First-principles data

Calculations on Rh2O3(II)-type In2O3 with DD-r2SCANH yield a computed Eg^dir of 3.307 eV. Experimentally, In2O3 (bixbyite, Ia-3) has a band gap of 2.9 eV.
With EAM (force field), we obtain for TiCu3 (Pmmn) (remark: without LO-TO splitting) a maximum zone-center phonon frequency (no LO-TO splitting) of 285 1/cm.
Calculations on HfAgZn2 (F-43m) with PET-OMat-S (machine-learned potential) (remark: without LO-TO splitting) yield a maximum zone-center phonon frequency (no LO-TO splitting) of 162 1/cm.
Calculations on In2Ga4PAs5 (Pmm2) with TASK yield a computed energy band gap of 1.2 eV.
Calculations on ordered Ta1.5Nb0.5W3Co (Immm) with r2SCAN (remark: without LO-TO splitting) yield a maximum zone-center phonon frequency (no LO-TO splitting) of 251 1/cm.
Calculations on MnPbO3 (R-3) with r2SCAN (remark: doubtful: two programs disagree under PBEsol) yield a unit-cell edge length c of 21.91 Å.
With PBEsol, we obtain for rock-salt CaO (Fm-3m) (at 4 GPa) an average high-frequency dielectric constant of 3.870, a n∞ (orientational average) of 1.967 and an optical birefringence (extraordinary minus ordinary) of 0.000. In the lab, CaO (Fm-3m) at ambient pressure shows an electronic permittivity of 3.4 (from n squared). In the lab, CaO (NaCl type, Fm-3m) at ambient pressure shows a refractive index of 1.84 (average over various wavelengths).
With r2SCAN, we obtain for Mg3Zr2 (R-3m) ((0001) plane strained biaxially by +3%, remaining dimensions unchanged) a lowest zone-center optical phonon frequency (negative if imaginary) of 64.63 1/cm.
Calculations on Cs2SnHgBr6 (R-3) (biaxially strained by +2.4% in the (0001) plane) with GW (G0W0 from HSE06) yield a computed energy band gap of 1.4 eV.
With PBEsol, we obtain for HfNbAs (P4/nmm) an E_f of -0.8 eV atom⁻¹.
With HISS, we obtain for PdCu7 (Fm-3m) (remark: without LO-TO splitting) a maximum zone-center phonon frequency (no LO-TO splitting) of 252 1/cm.
With r2SCAN, we obtain for ScAgTe2 (P-3m1) a calculated density of 6.387 g/cm^3, a mean NN distance of 2.968 Å, a cell length a of 4.214 Å, a unit-cell edge length c of 6.900 Å and a mean Te-site bond distance (CN = 5) of 2.977 Å.
With OFR2, we obtain for FeCuB2 (Imm2) an E_f of 0.2 eV atom⁻¹.
With r2SCAN, we obtain for Zn3SeTe2 (Imm2) an average volume per atom of 27 Å³ per atom.
With WC, we obtain for HgInPSe (R3m) an E_f of -0.2 eV atom⁻¹.
With PBEsol, we obtain for ScPdCuSn (F-43m) a lowest zone-center optical phonon frequency (negative if imaginary) of 99.48 1/cm, an electron-phonon coupling strength λ of 0.466 and an electron MFP at 300 K of 5.001 nm.
With HSE06, we obtain for ZrTi2SiO8 (Cmmm) an average volume per atom of 10 Å³ per atom.
With LDA, we obtain for Y2SSe2 (Immm) (remark: without LO-TO splitting) a maximum zone-center phonon frequency (no LO-TO splitting) of 276 1/cm.
With r2SCAN+SOC, we obtain for 9R-BaRuO3 (R-3m) (-3.6% uniaxial strain along [11-20]) (remark: doubtful: the average over energy may be far from the value at the Fermi level itself, and can even change the other way) a near-Fermi-level density of states (DOS, window half-width ≈ 0.4 eV) of 0.568 states/eV per atom.
With vdW-DF-cx, we obtain for ordered Cd0.25Zn0.75S0.5Te0.5 (R3m) an E_f of -0.5 eV atom⁻¹.
Calculations on fergusonite LaNbO4 (C2/c) (+0.8% uniaxial strain along [001]) with r2SCAN yield a lowest zone-center optical phonon frequency (negative if imaginary) of 91.75 1/cm, an average high-frequency dielectric constant of 4.386 and a n∞ (orientational average) of 2.094. Measurements on unstrained LaNbO4 (fergusonite, C2/c) find a refractive index of 2.094 (single crystal, middle principal value).
With LDA, we obtain for LaNi2B2C (I4/mmm) an E_f of -0.5 eV atom⁻¹.
With PET-OMAD-S (machine-learned potential), we obtain for SrCP2 (R-3m) a single-crystal elastic constant C11 of 30.25 GPa, a single-crystal elastic constant C12 of 24.81 GPa, a single-crystal elastic constant C13 of 24.73 GPa, a single-crystal elastic constant C33 of 42.36 GPa and a single-crystal elastic constant C44 of -2.16 GPa.
Calculations on CaGa2S3Se (P1) with SevenNet-l3i5 (machine-learned potential) yield an E_f of -1.1 eV atom⁻¹.
Calculations on YInO3 (R3c) with PBEsol yield a bulk modulus B0 of 150 GPa.
Calculations on ordered AgSbSe1.5S1.5 (Cm) with r2SCAN yield an average Se nearest-neighbor distance of 2.390 Å and an average S nearest-neighbor distance of 2.349 Å.
With SevenNet-l3i5 (machine-learned potential), we obtain for Cu5Pd (R32) an E_f of -0.1 eV atom⁻¹.
Calculations on Cd2V2O7 (C2/m) with PBEsol yield a GH of 27.97 GPa, a VRH Young's modulus of 76.32 GPa, a Poisson's ratio (Hill) of 0.364, a longitudinal wave velocity of the polycrystalline aggregate of 5.271 km/s, a polycrystalline shear wave velocity of 2.436 km/s and a Debye temperature (elastic) of 338.6 K.
Calculations on NbRuNiAl (I-4m2) (at 2 GPa) with HSE06 yield a lowest zone-center optical phonon frequency (negative if imaginary) of 159.7 1/cm.
Calculations on 2H-Ag with HSEsol yield a lowest zone-center optical phonon frequency (negative if imaginary) of 74.97 1/cm.
Calculations on Li4In3Ga (P4/mmm) with r2SCAN (remark: doubtful) yield a near-Fermi-level density of states (DOS, window half-width ≈ 0.2 eV) of 0.265 states/eV per atom.
With HISS, we obtain for Ni3In2Ge (P6/mmm) a bulk modulus B0 of 132 GPa.